DFT results

CsTlCuF₆ [Imma] by DFT-r2SCAN → hole mass (along c) 1.8 m_e, hole mass (along b) 2.6 m_e